Simulation summary

When V_O in amorphous In-Ga-Zn-O (In:Ga:Zn = 1:1:4 at. ratio) (average of 4 O sites with 1 In, 1 Ga and 1 Zn as nearest neighbors) is calculated with DFT-HSE06 (remark: a learned potential made the glass; probably too shallow; leaves out levels buried in the valence band; some of its traps are shallow in r2SCAN, and may ionise in a larger cell), the filled KS defect level vs. CBM, q = 0 is -1.12 eV. We ran ωB97X-D3(BJ) on gaseous NbS2⁺ (singlet, cation of: niobium disulfide) and found that its harmonic wave number ν̃ of vibration 1 of 3 in order of increasing energy is 217 cm-1, its harmonic wave number ν̃ of vibration 2 of 3 in order of increasing energy is 622 cm-1 and its harmonic wave number ν̃ of vibration 3 of 3 in order of increasing energy is 638 cm-1. When an H atom (neighbours Ga at 1.67 Å (which has 3 O), Ga at 1.88 Å (3 O); nearest O at 2.71 and 2.72 Å) at an O vacancy holding one H (charge 0; as H on metal; the missing O was bonded to 3 Ga; nearest metals Ga at 1.8 Å, Ga at 1.9 Å, Ga at 2.8 Å, Ga at 2.9 Å and Zn at 3.4 Å) in amorphous Ga-Zn oxide (Ga:Zn = 5:1) is calculated with HSE06 on r2SCAN geometries (remark: a learned potential made the glass; the structure isn't a minimum in HSE06; this form is never the stable one in HSE06), the s-projected atomic spin population (PAW sphere) is 0.021 electrons. When the reaction In* + 3 F* + PMe3(g) → In vacancy + InF3(PMe3)(g) at a top In atom (originally bonded to 6 F) on InF3 (01-12) (periodic surface cell, 1.17 nm² in area) is calculated with ωB97M-V//r2SCAN+rVV10 (remark: not checked against measurements), the overall ΔE per removed atom is 3.25 eV. We ran DFT-HSE06 on P on Si's site next to interstitial O in 4H-SiC (P63mc) (4H polytype, charge 0, spin 1/2, on the hexagonal site of Si, about Cs symmetry, nucleus: Si with 4 C at 1.88 to 1.90 Å, 2.71 Å from the atom with the most spin, mean of 2 alike) (remark: this charge is never the stable one; the isotropic part lacks core polarization) and found that its ²⁹Si A-tensor principal component of least magnitude is -29.3 MHz, its intermediate-magnitude principal value of the ²⁹Si hyperfine tensor is -29.4 MHz and its ²⁹Si principal hyperfine coupling constant of largest magnitude is -31.8 MHz. We ran DFT-r2SCAN on the H(i)–V(Si) pair in diamond cubic elemental silicon (#227) (total magnetic moment 0 μB for q = +1 and 1 μB for q = 0) (remark: this method missed its lab check) and found that its ε(+/0) − Ev is 0.05 eV and its Ec − ε(+/0) is 0.72 eV. We ran DFT-PBEsol on monoclinic P21/c Hf0.5Zr0.5O2 doped with 12.5% Ce on the cation sites (coherent with the (001) plane of the polar phase at 0% biaxial strain, in its own most stable orientation, one SQS supercell (Hf14Zr14Ce4O64)) (remark: not checked against measurements) and found that its minimum pseudocubic lattice parameter is 5.087 Å, its intermediate edge length of the pseudocubic cell is 5.277 Å and its longest pseudocubic lattice constant is 5.325 Å. We ran r2SCAN+rVV10 on the band of the rock of CH3 bonded to N (mixed with the antisymmetric N-C stretch of CH3 bonded to N; the 2nd highest in wavenumber of 3 such; 10 modes per cell) at the reacting site after the step N-H* + Hf(NMe2)4 → N-Hf(NMe2)3* + HNMe2 on (10-10) face of AlN whose topmost Al atoms each carry one NH2 and whose topmost N atoms each carry one H (computational cell 0.9 nm² in area) (remark: not checked against measurements; noisy force constants; the product may have lower forms) and found that its integrated IR absorption intensity per cell, polarised along the surface normal is 6.6 km/mol. When an O atom (neighbours Zn at 1.87 Å (which has 3 O), Zn at 1.95 Å (4 O), Ga at 2.04 Å (3 O); 2.96 Å from the defect) at an O vacancy (charge 0; the missing O was bonded to 1 In and 2 Ga; nearest metals Ga at 1.5 Å, In at 1.9 Å, Ga at 2.7 Å, Zn at 3.2 Å and Zn at 3.3 Å) in InGaZnO4 in a low-density amorphous state at 4.75 g/cm³ (broadened by 1 eV, energy scale aligned to the experimental peak of ZnO) is calculated with r2SCAN with half a core hole (remark: such values missed their lab check; a learned potential made the glass), the position of the 5th of 5 absorption peaks at the O K edge is 547.4 eV. When a free-standing (001) film of 6 cation layers cut from polar orthorhombic (Pca21) HfO2 (polar axis c, with 4 H2O taken up on each face and 1 × (H⁺ taken off on the positive face and H⁺ added on the negative face) per 26 Å² cell) is calculated with one-shot HSE06 on r2SCAN+rVV10 orbitals and geometries (remark: not checked against measurements; rough, as the bare film leaves this phase), the H2O adsorption energy per cell relative to the bare film (negative = favorable) is -6.879 eV. When an In atom (bonded to 6 O and 1 H; to 5 O without the defect; 2.06 Å from the defect) at interstitial H (charge -1; as H on metal; nearest metals In at 1.9 Å, In at 2.1 Å, Ga at 2.2 Å, Zn at 3.0 Å and Zn at 3.1 Å) in amorphous phase of In-Ga-Zn-O with 5:1:3 cation stoichiometry is calculated with LAK on r2SCAN geometries (remark: such values missed their lab check, which had only other elements; a learned potential made the glass; usually not the lowest form at this charge), the ¹¹⁵In nuclear quadrupole coupling constant (C_Q) is -160 MHz. We ran r2SCAN-D4/SMD//B3LYP-D4 with no outer waters on the aqueous conversion of [Si(C7H4O3)(OH)3]⁻ (trigonal bipyramidal, singlet, ligand bound by 1 carboxyl O and 1 phenolic O) to [Si(C7H5O3)(OH)4]⁻ (trigonal bipyramidal, singlet, ligand bound by 1 phenolic O, protonated at carboxyl O) (balanced by liquid water; ligand, in any protonation state: salicylate) (remark: not checked against measurements) and found that its ΔG⦵ at 25 °C is 24.1 kJ mol⁻¹. When the asymmetric 61.9° grain boundary (1 -5 5)/(-7 -1 1) (Σ17) in fcc Au is calculated with DFT-r2SCAN, the interfacial excess volume per unit area is 0.22 Å and the minimum Au–Au separation is 2.76 Å. When SiCl2CH3 on the silicon-terminated IrSi(011) surface, Miller index referred to axes b < a < c is calculated with rev-vdW-DF2 (remark: this method missed its lab check), the ΔE_form (ref. CH4(g), SiH4(g), HCl(g), H2(g)) is -3.08 eV. We ran rev-vdW-DF2 on cubic cuprous nitride (remark: not checked against measurements) and found that its enthalpy of formation at 298 K from solid Cu and N2 gas at 1 bar (harmonic approximation) is 0.263 eV/atom. When ruthenium monoaluminide (#221) (under [211] uniaxial tensile stress) is calculated with DFT-r2SCAN (remark: run without spin, though a magnetic state lies lower at the highest stress), the length of the most stretched Ru–Al bond at 0% tensile strain is 2.582 Å, the length of the most stretched Ru–Al bond at 1% tensile strain is 2.602 Å, the length of the most stretched Ru–Al bond at 2.5% tensile strain is 2.633 Å, the length of the most stretched Ru–Al bond at 5% tensile strain is 2.687 Å, the length of the most stretched Ru–Al bond at 7.5% tensile strain is 2.742 Å and the length of the most stretched Ru–Al bond at 10% tensile strain is 2.799 Å.